{"compound": "amorphous SiO2/largely crystalline HfO2 with an oxide layer of 10.9×10¹⁴ cations/cm², of which 50% are La and 50% are Na", "method": "r²SCAN with HSE06's opening", "remark": "a learned potential made the glass; this method failed its lab check", "calculated slab band gap [eV]": 4.689}
{"compound": "RuAl(110)/Hf-terminated SrHfO3(010) (orthorhombic perovskite type)", "method": "r²SCAN+rVV10", "metal–substrate distance [Å]": 1.96}
{"compound": "hexagonal MoSe2(0001) on a tetragonal AlInP2(112) [zincblende (110)] substrate", "method": "r²SCAN+rVV10 with HSE06 band edges", "Ev(MoSe2) - Ev(AlInP2) [eV]": 0.48, "Ec(MoSe2) - Ec(AlInP2) [eV]": -0.31}
{"compound": "GaAs(110) covered by ZrIr2", "method": "DFT-r2SCAN", "interfacial energy [J m⁻²]": 0.71}
{"compound": "tetragonal Nb4N5(001) on a cubic SiC2N4(100) substrate", "method": "r²SCAN+rVV10 with HSE06 band edges", "remark": "this method failed a lab check: a barrier's change between two metals on one substrate", "Schottky barrier to the conduction band [eV]": 3.25, "Schottky barrier to the valence band [eV]": 2.31}
{"compound": "Ga0.5625Al0.4375Sb/GaSb heterostructure on GaSb(110)", "method": "HSE06+SOC", "Ec(GaSb) - Ec(Al0.4375Ga0.5625Sb) [eV]": -0.333, "Ev(Al0.4375Ga0.5625Sb) - Ev(GaSb) [eV]": -0.181, "calculated band gap of Ga0.5625Al0.4375Sb [eV]": 1.107, "calculated band gap of GaSb [eV]": 0.593}
{"compound": "ZnO(10-10) covered by YIn3", "method": "r²SCAN with HSE06 band edges", "remark": "this method failed its lab check", "Schottky barrier to the conduction band [eV]": -0.60, "Schottky barrier to the valence band [eV]": 3.10}
{"compound": "cubic CrN(100) on a δ-UO3(100) substrate", "method": "r²SCAN+rVV10 with HSE06 band edges", "Ev(CrN) - Ev(UO3) [eV]": 0.82, "Ec(CrN) - Ec(UO3) [eV]": 0.11}
{"compound": "CdSe(000-1) covered by NbC", "method": "r²SCAN with HSE06 band edges", "remark": "this method failed a lab check: a barrier's change between two contacts on one III–V crystal; this method failed a lab check: a barrier's change between two nitrides or other such compounds on Si or Ge", "Schottky barrier to the conduction band [eV]": 0.25, "Schottky barrier to the valence band [eV]": 1.17}
{"compound": "Pbca ZnSb(010) on P4/nmm BaZrN2(001)", "method": "r²SCAN+rVV10", "ideal work of separation (W_sep) [J m⁻²]": 0.40, "shortest interatomic distance across the interface [Å]": 3.49, "interface dipole Δ [eV]": 1.73}
{"compound": "tetragonal TiAl3(001)/hexagonal WSe2(0001) junction", "method": "r²SCAN+rVV10", "shortest interatomic distance across the interface [Å]": 2.61, "interface dipole Δ [eV]": 0.07}
{"compound": "crystalline Nb3ZrC4/a-HfSiO4 interface, with 7 O/nm² at the interface", "method": "r²SCAN with HSE06 band edges", "remark": "a learned potential made the glass; doubtful", "Schottky barrier to the valence band [eV]": 4.187}